Simulation summary

- Ge₂N₂O in Cmc2₁, (0 1 0)-oriented surface, 5.8 Å thick film: DFT (PBE) theoretical band gap 1.42 eV
- Pb₂GeSi₃C₃Sn₃ in Cm: DFT (PBE) volume 22.3 Å³ per atom
- Ag₂Ru in Fm-3m, (1 1 1)-oriented surface, 14.4 Å thick film: DFT (PBEsol) density of states at the Fermi level 0.843 states/eV per atom, spin polarisation near the Fermi level -62.29 %, largest spin moment on one atom 1.774 μB
- FeBi₂ScO₆ in R3: DFT-LDA (remark: not the ground state) largest spin moment on one atom 4.078 μB
- Ti₄ZrN₅ in Immm, (0 0 1)-oriented surface, 7.6 Å thick film: r2SCAN meta-GGA work function 2.86 eV
- AlInN₂ in R3m: PET-OMAD-S (machine-learned potential) volume 12.9 Å³ per atom
- Sb₃In₂GaSe₆Te₃, 2D form: SevenNet-l3i5+D3(BJ) (machine-learned potential) energy of formation -0.27 eV per atom
- Si₇Ge in P-43m: PBE0 theoretical band gap 1.67 eV
- Sn₄S₆TeSe in Pm: PBE+D3(BJ) mean distance from Se to its 3 nearest neighbours 2.713 Å, mean distance from Te to its 3 nearest neighbours 2.918 Å
- CsCl-type caesium auride, (1 1 0)-oriented surface, 9.3 Å thick film: DFT (PBEsol) electron affinity 2.56 eV [measured: CsAu (Pm-3m): electron affinity 1.5 eV]
- Mo₂AsP in Pmn2₁, (1 0 0)-oriented surface, 4.9 Å thick film: WC density of states within about 0.2 eV of the Fermi level 0.571 states/eV per atom
- LaAu in Cmcm, Zr substituting for La, 1 in 12: DFT (PBEsol) density of states within about 0.4 eV of the Fermi level 0.847 states/eV per atom